TiZrBa2O6 (Fm-3m, No. 225)
functional: SCAN+rVV10
remark: doubtful: it includes the strain energy of another functional's geometry
heat of formation: -3.65 eV per atom

Ag2CuTaTe4 (P-42m)
functional: SevenNet-l3i5 (machine-learned potential)
elastic stiffness constant C44: 9.72 GPa
polycrystalline Poisson's ratio ν (Hill average): 0.270
vL (polycrystal): 2.064 km s⁻¹
polycrystalline transverse sound velocity: 1.159 km s⁻¹
elastic Debye temperature θD: 120.3 K